intermetallic Mn₆ZnSn (Pm, no. 6) by PBEsol+DMFT -> largest long-lived d-shell local moment in the paramagnetic state 2.165 Bohr magnetons, largest instantaneous d-shell moment m_inst 2.789 Bohr magnetons